Simulation summary

Formula, Space group, Functional, Remark, Result, measured
NiFeOF3, P-421m, a study of an altermagnet's splitting in HSE06 (with r²SCAN+U's k-mesh correction), from a coarse k-mesh, HSE06 mean altermagnetic band splitting 0.063 eV, -
Li7Zr2Tl3, I4/mmm, r2SCAN meta-GGA, the magnetic order is undecided, net magnetization 0.00 μB/atom, -
monoclinic manganese(II) metavanadate, -, r²SCAN+U, -, minimum of the donor d character at the valence band edge and the acceptor d character at the conduction band edge 43 %, -
Co3Mn7O16, Pm, r²SCAN+U, -, calculated VBM–CBM gap 0.34 eV, -
La2CoReO6, Fm-3m, r2SCAN meta-GGA, -, calculated VBM–CBM gap 0.00 eV, -
Ba2Pb, Fm-3m, r²SCAN+rVV10, -, net magnetization 0.00 μB/atom, -
Li7Rh2Ga, Imma, HSE06 hybrid DFT, -, calculated VBM–CBM gap 0.00 eV, -
hexagonal diamond elemental silicon, P63/mmc, r2SCAN meta-GGA, -, modulus of elasticity in shear 67.7 GPa; E 165 GPa, "Si (Fd-3m): shear modulus = 64.1 GPa, Young's modulus = 170 GPa (single crystal, LSI chip)"